First-principles data

Within HSE06, GeB31CN31 (R3m, no. 160) is found to have a calculated bandgap energy of 5.23 eV.

Within HSE06, Ba2InAlO5 (P4/ncc, no. 130) is found to have a calculated bandgap energy of 2.92 eV.

Be2Si2C3 (P42/nmc, no. 137) was studied in HSE06, where its calculated bandgap energy equals 1.60 eV.

NbN (P-62m) was studied in r2SCAN, where its calculated bandgap energy equals 0.00 eV. Experiment gives NbN (phase not stated) a band gap of 0 eV (a metal, no gap).

AgHfF7 (P21, no. 4) was studied in HSE06, where its calculated bandgap energy equals 2.74 eV.

Ba23YBiTh7S56 (Amm2, no. 38) was studied in HSE06, where its calculated bandgap energy equals 2.20 eV.

bismuth indate (BiInO3) (Pnma, no. 62) was studied in r2SCAN, where its calculated bandgap energy equals 3.00 eV.

Within an optimally tuned hybrid with spin-orbit coupling, cadmium diarsenide (CdAs2) (I4122, no. 98) is found to have a calculated bandgap energy of 0.90 eV. When it is measured, the band gap is 1.0 eV (approximate value, crystalline).